Calculations on Tl2TiCl2Br4 [#12] with GGA-PBEsol yield a theoretical bandgap of 1.42 eV.
Calculations on AlIn2Ga3As2Sb4 [#21] with GGA-PBEsol yield a DOS within ~0.4 eV of EF of 0.392 states/eV per atom.
With GGA-PBEsol, we obtain for Ru3CoNi2 [Cm] a ΘD (elastic) of 549.4 K.
With TM, we obtain for silicon at the gallium position (Si_Ga) in Cr6GaAs [#200] (1 in every 4 substituted) a DOS within ~0.4 eV of EF of 0.753 states/eV per atom.
Calculations on a neutral bismuth-on-magnesium antisite (Bi_Mg) in Mg4Bi3 [#220] (Bi-rich limit, 28-atom supercell) with HSE06 (remark: doubtful: it includes the strain energy of another functional's geometry) yield a formation energy E_f of 0.30 eV.
With GGA-PBEsol, we obtain for a TaNbWMo(110) slab [#99] (film 4.5 angstroms in thickness) a vacuum work function of 4.60 eV.
Calculations on SrMg2I6 [C2/m] with HSE06+D3 yield a cell volume per atom of 39.6 Å³/atom.
Calculations on a neutral indium vacancy (V_In) in InGa3Sb4 [#6] (supercell of 32 atoms) with r²SCAN+D4 yield a theoretical energy gap between occupied and unoccupied states of 0.000 eV.